DFT results

crystal & symmetry & system & theory & remark & computed E$_{g}$ (direct) [eV] & measured \\
\hline
willemite-II Si3N4 & I-43d & - & PBEsol+D3 & - & 4.053 & Si3N4 (γ, spinel, Fd-3m): band gap 5.05 eV (direct) \\
BiSbSeTe2 & R3m & at 3 GPa & HSE06@PBE & doubtful: the gap is so narrow that the bands may be crossed or inverted & 0.039 & - \\
KLiNb2O6 & R3m & +1.6% biaxial strain in the (0001) plane & GGA-PBEsol & - & 2.128 & - \\
WTeO6 & R-3 & +3% biaxial strain in the (0001) plane & GLLB-SC & - & 3.134 & - \\